[DFT-PBE] tsumgallite (HGaO₂), (010) surface, thickness t = 7.4 Å: EA = 4.04 eV
[DFT-r2SCAN] Al₂PAs(112̄0) (space group R3m, No. 160), thickness t = 3.9 Å: IP = 6.09 eV
[SevenNet-0 (machine-learned potential)] Co₂NiSi₆(112̄0) (space group P3̄m1, No. 164), thickness t = 7.5 Å: surface energy per unit area = 1.02 J/m2
[DFT-PBEsol] elemental silicon (space group R3̄m, No. 166), substitutional P (P_{Si}), biaxial ε∥ = -2% on (111), 3.12% P: lattice constant a = 3.766 Å, lattice constant c = 9.498 Å, doped-site bond distance d_avg, averaged over the 4 nearest neighbours = 2.313 Å, relative change in volume per atom = -0.075 %
[DFT-PBEsol] Ti4Nb3Al9 (space group P4/mmm), neutral Nb vacancy (site 2 of 2), 32-atom cell: electronic DOS in a window of about ±0.4 eV centered on the Fermi energy = 0.668 states/eV per atom
[PBE+D3] Rb2Se3 (space group Cmc21), (110) surface, 12.5 Å film: EA = 2.63 eV
[DFT (LDA)] Ge₂SeS, isolated sheet: ΔE_mix vs. isostructural 2D GeSe and 2D GeS = 4.427 meV/atom
[DFT-PBEsol] willemite-II trisilicon tetranitride, Ga incorporated on the Si sublattice (Ga_{Si}), 1-in-12 replacement (remark: doubtful): M_tot per cell = 0.015 μB, maximum local spin moment = 0.001 μB